Within r2SCAN+rVV10, the band of the bend of CH bonded to two C and Ru (mixed with the C-C stretch of CH bonded to two C and Ru; the 3rd highest in wavenumber of 5 such; 2 modes per cell) at the reacting site before the step O-Ru(C5H5)* + H2O → O-Ru(OH)* + CpH (earlier: RuCp2 binds at O-H and loses Cp as CpH) on hydroxylated α-cristobalite SiO2(101) (single silanols, 4.9 OH/nm²) (1.6 nm² per periodic cell) (remark: such values missed their lab check in r2SCAN+rVV10) is found to have a harmonic vibrational frequency (intensity-weighted average) of 1056 cm⁻¹ and a harmonic wavenumber with deuterium substituted for hydrogen of 799 cm⁻¹.
The band of the rock of CH3 bonded to Si (mixed with the antisymmetric Si-C stretch of CH3 bonded to Si; bend of SH bonded to Ge; the 2nd highest in wavenumber of 3 such; 2 modes per cell) at the reacting site after the step S-H* + SiMe3(NMe2) → S-SiMe3* + HNMe2 on Ge(100)-(2×1):H,SH (one of each per dimer, SH at the same end of every dimer in a row) (1.3 nm² per periodic cell) was studied in r2SCAN+rVV10 (remark: the product may have lower forms), where its harmonic vibrational frequency (intensity-weighted average) equals 757 cm⁻¹ and its harmonic wavenumber with deuterium substituted for hydrogen equals 591 cm⁻¹.